According to r2SCAN, CrGe3 in Cmmm has a net magnetization of 0.01 μ_B/atom.